DFT results

- LaAlSn (space group P$\bar{6}$m2): PBEsol density of electronic states g(E) within roughly 0.2 eV on either side of the Fermi level 0.218 states/eV per atom
- PtNi$_5$ (space group P$\bar{6}$m2), +0.75% biaxial strain in the (0001) plane: r²SCAN density of electronic states g(E) within roughly 0.2 eV on either side of the Fermi level 1.388 states/eV per atom, spin polarization P close to the Fermi level -77.61 %, maximum spin magnetic moment on a single atom 0.859 μB, E$_{strain}$ 1.825 meV/atom, average in-plane stress (tensile positive) 2.980 GPa
- Sr$_2$Cu$_2$GeSi (space group P4mm): HSE06 density of electronic states g(E) within roughly 0.2 eV on either side of the Fermi level 0.396 states/eV per atom
- Zr$_2$WV$_3$ (space group R$\bar{3}$m): PBEsol density of electronic states g(E) within roughly 0.2 eV on either side of the Fermi level 1.500 states/eV per atom, Voigt–Reuss–Hill shear modulus 37.25 GPa, VRH Young's modulus 104.2 GPa, elastic modulus C$_{11}$ 210.9 GPa, elastic modulus C$_{12}$ 135.2 GPa, elastic modulus C$_{13}$ 153.5 GPa
- YMn2Ga2C (space group P4/mmm): vdW-DF-cx density of electronic states g(E) within roughly 0.2 eV on either side of the Fermi level 0.566 states/eV per atom, spin polarization P close to the Fermi level -19.89 %, maximum spin magnetic moment on a single atom 0.926 μB
- LaNiAl (space group C2/m): PBEsol density of electronic states g(E) within roughly 0.2 eV on either side of the Fermi level 0.497 states/eV per atom, Voigt–Reuss–Hill shear modulus 35.82 GPa, VRH Young's modulus 92.37 GPa, directionally averaged resistivity–mean free path product 23.01 10⁻¹⁶ Ω m², ν$_{VRH}$ 0.289, polycrystalline longitudinal sound velocity 4.427 km s⁻¹
- Ga4N3As (space group P3m1), +3% biaxial strain in the (10-10) plane, other dimensions held: LDA density of electronic states g(E) within roughly 0.2 eV on either side of the Fermi level 0.109 states/eV per atom
- FeBi$_2$ (space group Pnnm): HSE06 (remark: doubtful: the cell isn't fully relaxed) density of electronic states g(E) within roughly 0.2 eV on either side of the Fermi level 0.269 states/eV per atom, spin polarization P close to the Fermi level 51.98 %, maximum spin magnetic moment on a single atom 3.126 μB
- Sr2Au3Ge (space group R-3m), +1.5% biaxial strain in the (0001) plane, other dimensions held: PBEsol density of electronic states g(E) within roughly 0.2 eV on either side of the Fermi level 0.406 states/eV per atom, E$_{strain}$ 5.348 meV/atom, average in-plane stress (tensile positive) 2.410 GPa
- SnSi3Ge4 (space group P3m1), at 0.5 GPa: rSCAN density of electronic states g(E) within roughly 0.2 eV on either side of the Fermi level 0.073 states/eV per atom
- Pt2Se3Te (space group P3m1), +1% uniaxial strain along [1-100]: optPBE-vdW density of electronic states g(E) within roughly 0.2 eV on either side of the Fermi level 0.310 states/eV per atom, E$_{strain}$ 0.693 meV/atom, applied uniaxial stress (σ > 0 for tension) 0.996 GPa
- InAuSn (space group I4/mmm): vdW-DF3-opt2 density of electronic states g(E) within roughly 0.2 eV on either side of the Fermi level 0.446 states/eV per atom
- Ge$_2$SiC (space group P$\bar{4}$m2), +2.25% uniaxial strain along [110]: r²SCAN density of electronic states g(E) within roughly 0.2 eV on either side of the Fermi level 0.038 states/eV per atom, E$_{strain}$ 4.118 meV/atom, applied uniaxial stress (σ > 0 for tension) 3.688 GPa
- PtRhIn2 (space group P4/mmm): PBEsol density of electronic states g(E) within roughly 0.2 eV on either side of the Fermi level 0.391 states/eV per atom, Voigt–Reuss–Hill shear modulus 51.55 GPa, VRH Young's modulus 140.5 GPa, elastic modulus C$_{11}$ 225.8 GPa, elastic modulus C$_{12}$ 125.8 GPa, elastic modulus C$_{13}$ 154.0 GPa
- TiMoGe$_2$ (space group Imm2): vdW-DF-cx density of electronic states g(E) within roughly 0.2 eV on either side of the Fermi level 0.724 states/eV per atom, mean Fermi velocity ⟨v$_F$⟩ 3.718 10⁵ m/s
- MgAu$_3$B (space group Pm$\bar{3}$m): PBEsol density of electronic states g(E) within roughly 0.2 eV on either side of the Fermi level 0.301 states/eV per atom, elastic modulus C$_{11}$ 239.2 GPa, elastic modulus C$_{12}$ 78.10 GPa, elastic modulus C$_{44}$ -4.38 GPa, intraband plasma frequency ω$_p$ (isotropic average) 6.119 eV, directionally averaged resistivity–mean free path product 12.28 10⁻¹⁶ Ω m²